Simulation summary

Compound & Space group & Case & Method & Computed energy gap [eV] \\
\hline
V8CP & P4/mmm, tetragonal & at 6 GPa & LDA & 0.0 \\